Compound	Symmetry	Method	Mean ε2 of the transitions between bands from 800 to 2500 nm	Mean absorption of a small sphere in water from 700 to 1350 nm [μm² per μm³]	Mean absorption of a small sphere in water from 400 to 700 nm [μm² per μm³]
HoIn intermetallic	Pm3̄m	r2SCAN meta-GGA	29.1	3.5	13.2
InSb₄Te₇	P3̄m1	r2SCAN+rVV10	36.5	2.3	7.4
NbMo2Al	P4122	r2SCAN meta-GGA	59.9	3.6	9.4
Hf₃AlN (hafnium aluminum nitride)	Cmcm	r2SCAN meta-GGA	20.1	6.6	15.9
PtGaAl intermetallic	F4̄3m	r2SCAN meta-GGA	20.8	1.5	40.3
Li₂PtIn intermetallic	P6₃/mmc	r2SCAN meta-GGA	16.8	6.7	32.5
Ba2RhCd	P21/m	r2SCAN meta-GGA	20.3	6.9	18.9
Ag₃In₈Ga intermetallic	C2	r2SCAN meta-GGA	82.9	2.0	7.8
MnFeAl₂ intermetallic	Pmmm	r2SCAN meta-GGA	27.9	5.8	12.4
HgIn intermetallic	I4₁md	r2SCAN meta-GGA	48.0	2.3	8.3
CdPb intermetallic	I4₁md	r2SCAN meta-GGA	57.4	2.5	10.1
Na₈CaPd intermetallic	Cmcm	r2SCAN meta-GGA	7.5	2.8	115.5